Ta14AuS2 (space group R-3), neutral Ta vacancy, site 18f at 0.03 0.76 0.12, Ta-rich / r²SCAN / E_f (unrelaxed) 2.98 eV / total moment difference (final − initial) 0.0 Bohr magnetons